Simulation summary

## yttrium orthoaluminate (YAlO3), (010)-oriented film, ~11 Å thick, indexed on the ordered crystal's axes, outermost O replaced by S
r²SCAN results
electron affinity: 4.2 eV

## Zn3S2Se (10-10) (P31m, trigonal), film thickness 11.5 Å
LDA results
electron affinity: 3.9 eV

## Li4SrAs2 (11-20) (R-3m, rhombohedral), film thickness 10.9 Å
HSE06 results
electron affinity: 2.6 eV

## wurtzite indium bismuthide (11-20), film thickness 9.5 Å
r²SCAN results
electron affinity: 3.9 eV

## PbAt2 (R-3m), sheet, 3 layers
HISS+SOC results
electron affinity: 4.5 eV

## CaAg2SnS4 (100) (I-42m, tetragonal), film thickness 12.2 Å
HSE06 results
electron affinity: 4.0 eV

## KCaBiI6 (11-20) (P312, trigonal), film thickness 11.8 Å
HSE06 results
electron affinity: 4.1 eV

## CaCu2S2 (P-3m1), (11-20) surface, 11.5 Å film
r²SCAN results
electron affinity: 2.4 eV

## Na2CdTiO4 (I-4), (100) surface, 12.7 Å film
MS-PBEl results
electron affinity: 3.2 eV

## Mg2TaN3 (010) (C2/m, monoclinic), film thickness 13.9 Å
r²SCAN+rVV10 results
electron affinity: 4.2 eV

## ZrTeS4, 2D form
HSEsol results
electron affinity: 4.7 eV

## La2PAs (11-20) (R-3m, rhombohedral), film thickness 8.5 Å
HSEsol results
remark: doubtful: this k-mesh is coarse for a metal
electron affinity: 3.1 eV

## CdCN2 (R-3m), (11-20) surface, 12.3 Å film
r²SCAN+D3(BJ) results
electron affinity: 2.5 eV

## W2TiSiC4 (11-20) (P3m1, trigonal), film thickness 8.0 Å
LDA results
electron affinity: 4.5 eV

## Hf2CN4 (P-3m1), (11-20) surface, 7.0 Å film
HSE06 results
electron affinity: 2.6 eV

## LiNbWO6 (100) (P-421m, tetragonal), film thickness 7.0 Å
optB88-vdW results
electron affinity: 5.1 eV

## InGa2P2Sb (010) (Cm, monoclinic), film thickness 4.1 Å
PBEsol+D3 results
electron affinity: 3.7 eV

## bismuth sulfobromide (BiSBr) (P21/m, monoclinic), 2D form, layer number N = 1
r²SCAN+D3(BJ) results
electron affinity: 4.8 eV

## SnBiSbTe4 (P2/m), sheet, 1 layer
LDA results
electron affinity: 4.3 eV

## Hf5S5Se3Te2 (Cm, monoclinic), 2D form, layer number N = 1
r²SCAN+D3(BJ) results
electron affinity: 4.8 eV

## scandium tantalate (ScTaO4) (Pmn21, orthorhombic), (100) surface, film thickness 7.8 Å
r²SCAN results
electron affinity: 2.6 eV

## Mg3BN3 (P4/mmm), (110) surface, 10.9 Å film
r²SCAN results
electron affinity: 2.9 eV

## LiCaAs (P4/nmm), (100) surface, 10.5 Å film
LAK results
electron affinity: 2.1 eV

## AsP3 (Cm, monoclinic), 2D form, layer number N = 1
MVS results
remark: doubtful
electron affinity: 4.2 eV

## BiSbSe3 (Pmn21, orthorhombic), 2D form, 2-layer slab
r²SCAN+D3(BJ) results
electron affinity: 4.4 eV

## Rb2Pt3S4 (110) (Fmmm, orthorhombic), film thickness 5.5 Å
HSE06 results
electron affinity: 2.6 eV

## BeZnS2 (110) (I-42d, tetragonal), film thickness 3.6 Å
r²SCAN results
electron affinity: 2.5 eV

## Al5P2AsSb2 (Imm2), (100) surface, 8.2 Å film
HSE06 results
electron affinity: 4.0 eV

## Fr2TaOCl5 (I4mm), (100) surface, 7.1 Å film
r²SCAN results
electron affinity: 3.7 eV

## Sr2Bi2O2Se3 (010) (C2/m, monoclinic), film thickness 8.1 Å
PBEsol results
electron affinity: 3.0 eV

## WTiO4 (001) (P21, monoclinic), film thickness 15.2 Å
WC results
electron affinity: 5.7 eV

## MgBi2O4 (010) (C2/m, monoclinic), film thickness 5.0 Å
HSE06 results
electron affinity: 3.1 eV